We ran optPBE-vdW on GdRhSi in Pnma and found that its total magnetic moment per atom is 2.37 Bohr magnetons per atom.
We ran DFT (r2SCAN) on a neutral Al-on-Ca antisite in Ca2MgGa3Al4 in P-4m2 (30-atom cell) and found that its mean radial shift ⟨Δr⟩ of the defect's first neighbours (negative if inward) is -0.011 Å and its maximum host-atom displacement is 0.140 Å.
When a Li_Ti center (6-fold site) in Ti3C2Si in P6_3/mmc (dopant: Li, 5.56%) is calculated with DFT (r2SCAN), the a-axis length is 3.076 Å, the c is 17.70 Å, the mean dopant-site bond length (CN = 6) is 2.275 Å and the relative change in volume per atom is 0.638 %.
We ran DFT (r2SCAN) on a 2D sheet of Li2PdBr6 in P-31m (4 monolayers) and found that its CBM depth below vacuum is 5.90 eV.